Compound; Space group; Method; Bulk modulus [GPa]
AlFe3Mn4; Pmmm; r²SCAN; 104
Y2Se5O13; P-1; r2SCAN+rVV10; 36
NiZr2S4; Cm; r²SCAN; 78
TlCuHf2Se5; Cmcm; r2SCAN+rVV10; 34